First-principles data

We ran GFN1-xTB (tight binding) on wurtzite SiC (+0.8% biaxial strain in the (10-10) plane) and found that its conduction-band effective mass is 0.56 m₀. As measured, unstrained SiC (α, P63mc) has an electron mass of 0.6 m_e (averaged effective mass).

When Ga2NP (P3m1) is calculated with PET-OMAD-S (machine-learned potential), the K0 is 108 GPa.